Simulation summary

PBE+D3(BJ) gives BiSb₃STe₂Se₃ (No. 8) an average distance from Te to its 2 nearest neighbors of 2.937 Å and an average distance from Se to its 2 nearest neighbors of 2.799 Å.

PBE gives Ge₂BiSbTe₅ (No. 8) an average distance from Te to its 2 nearest neighbors of 2.955 Å.

PBEsol predicts that ZnCdBe₂TeSe₃ (No. 8) has an average distance from Te to its 2 nearest neighbors of 2.433 Å and an average distance from Se to its 2 nearest neighbors of 2.277 Å.

PBE+D3(BJ) predicts that Bi₂Sb₂S₃Te₃ (No. 8) has an average distance from Te to its 2 nearest neighbors of 2.940 Å.

r2SCAN+D3(BJ) predicts that TeSe₁₁ (No. 5) has an average distance from Te to its 2 nearest neighbors of 2.565 Å and an average distance from Se to its 2 nearest neighbors of 2.408 Å.